Computed values

PBE+U run on vanadium tetrafluoride (VF4), freestanding sheet finished: theoretical gap between filled and empty levels = 2.974 eV
PBE run on HfC (space group P63mc), N substituting for C (site 1 of 2), 25% N finished: theoretical gap between filled and empty levels = 0.000 eV
PBE run on ordered Sn0.2Si0.3Ge0.5 (space group I-4m2, tetragonal), neutral v_Sn defect, periodic cell with 30 atoms finished: theoretical gap between filled and empty levels = 0.000 eV
WC run on ordered InP0.375As0.625 (space group P2, monoclinic), Sn_In defect (site 5 of 5), Sn doping level: 6.25% finished: theoretical gap between filled and empty levels = 0.000 eV
r2SCAN run on ordered Si0.875Ge0.125 (space group Cm, monoclinic), Al_Si defect (site 5 of 7), Al doping level: 14.3% finished: theoretical gap between filled and empty levels = 0.000 eV
HSE06 run on ordered W0.5Mo0.5S2 (space group P-3m1, trigonal), Re_Mo defect, 1-in-8 replacement finished: theoretical gap between filled and empty levels = 0.000 eV
PBE run on NbAsP (space group C2/m, monoclinic), W_Nb defect, W doping level: 8.33% finished: theoretical gap between filled and empty levels = 0.000 eV
PBE0@PBE run on K2PdC2 (space group P-3m1, trigonal), neutral H_i defect, periodic cell with 30 atoms finished: theoretical gap between filled and empty levels = 1.652 eV, net spin moment of the cell = 1 μB, largest spin moment on one atom = 0.265 μB
HSEsol run on Sb2STe2 (space group P3m1, trigonal), neutral v_Te defect (site 2 of 6), periodic cell with 45 atoms finished: theoretical gap between filled and empty levels = 0.100 eV
revTPSS run on GeBi2S2Te2, freestanding sheet finished: theoretical gap between filled and empty levels = 0.075 eV
PBEsol run on ordered GeS0.25Te0.75 (space group Pm, monoclinic) finished: theoretical gap between filled and empty levels = 0.161 eV
PBE run on Cu2CdGeTe4 (space group C2), under +0.75% of biaxial strain in the (110) plane finished: theoretical gap between filled and empty levels = 0.000 eV
HSE06 run on Hg3S2Te (space group P3m1), Zn substituting for Hg (next to 3 S and 1 Te), 1 in 12 finished: theoretical gap between filled and empty levels = 0.000 eV
GFN1-xTB (tight binding) run on ordered Si0.5Ge0.375Sn0.125 (space group P1, triclinic) finished: theoretical gap between filled and empty levels = 0.000 eV
r2SCANh run on corderoite (Hg3S2Cl2) (space group I2_13, cubic), Se_Cl defect, Se doping level: 12.5% finished: theoretical gap between filled and empty levels = 1.558 eV, net spin moment of the cell = 1 μB, largest spin moment on one atom = 0.485 μB
HSE06 run on Cu2GaInO4 (space group P-3m1, trigonal), neutral v_Ga defect, periodic cell with 32 atoms finished: theoretical gap between filled and empty levels = 0.000 eV, net spin moment of the cell = 3 μB, largest spin moment on one atom = 0.283 μB
PBE run on kesterite CZGSe finished: theoretical gap between filled and empty levels = 0.016 eV
HSE06 run on Ba2CoO4 (space group Pnma, orthorhombic), neutral v_O defect (3-fold site), periodic cell with 28 atoms (remark: not the ground state) finished: theoretical gap between filled and empty levels = 1.191 eV, net spin moment of the cell = 18 μB, largest spin moment on one atom = 3.033 μB
PBE run on dicalcium germanide (Ca2Ge) (space group I4/mmm, tetragonal), K_Ca defect, +1.5% biaxial strain in the (001) plane, 1/16 doping finished: theoretical gap between filled and empty levels = 0.000 eV
PBE run on Cd2Zn3S3Te2 (space group R3m) finished: theoretical gap between filled and empty levels = 0.000 eV
PBE run on In6AsSb5 (space group P-4m2, tetragonal), Cd_In defect (site 3 of 3), 1-in-12 replacement finished: theoretical gap between filled and empty levels = 0.000 eV
PBEsol run on Ge2SiN4 (space group Cc, monoclinic), neutral v_N defect (site 3 of 4), periodic cell with 28 atoms finished: theoretical gap between filled and empty levels = 0.000 eV
HSE06 run on Ga3Al3PAs5 (space group P3m1, trigonal), Sn_As defect (site 5 of 5), Sn doping level: 20% finished: theoretical gap between filled and empty levels = 0.000 eV
PBE run on Ga3AsSb2 (space group I-4m2, tetragonal), neutral Li_i defect, periodic cell with 30 atoms finished: theoretical gap between filled and empty levels = 0.000 eV
HSE06+D3(BJ) run on sodium bismuthide (Na3Bi) (space group Fm-3m, cubic) finished: theoretical gap between filled and empty levels = 0.117 eV
rev-vdW-DF2 run on ordered MoS0.5Te1.5 (space group P3m1, trigonal), neutral S_i defect, periodic cell with 24 atoms finished: theoretical gap between filled and empty levels = 0.000 eV
PBE run on HfSeTe, freestanding sheet, in-plane strain εxx = εyy = +2% finished: theoretical gap between filled and empty levels = 0.000 eV
LDA (VWN) run on GeSb2Se4, sheet, under +2.4% of biaxial strain in its plane finished: theoretical gap between filled and empty levels = 0.000 eV
PBEsol0 run on Ag2GaAlS4 (space group I-4, tetragonal), Co_Ga defect, 1-in-5 replacement finished: theoretical gap between filled and empty levels = 1.598 eV, net spin moment of the cell = 4 μB, largest spin moment on one atom = 2.614 μB
PBE run on PbSnSSe (space group R3m), neutral Se interstitial, 28-atom cell finished: theoretical gap between filled and empty levels = 0.159 eV
PBE0 run on H2FeSO5 (space group C2/c, monoclinic) finished: theoretical gap between filled and empty levels = 4.643 eV, largest spin moment on one atom = 3.696 μB
PBE run on In2GaSb2As (space group Cm, monoclinic) finished: theoretical gap between filled and empty levels = 0.000 eV